Computed values

Compound	Symmetry	System	Functional	Theoretical E$_{gap}$ [eV]
Ru$_2$NiAl$_3$	P4/mmm	(110)-oriented surface, 8.4 Å film	WC	0.00
LiLa2NbO6	P21/c	(010) surface, 5.8 Å film	DFT-HSE06	4.68
Mn$_3$Ru$_2$CoAs$_3$	Amm2	(010)-oriented surface, 22.0 Å film	DFT-r2SCAN	0.00
Sn5Te6	C2/m	(110) surface, 6.2 Å film	v2-sregTM	0.00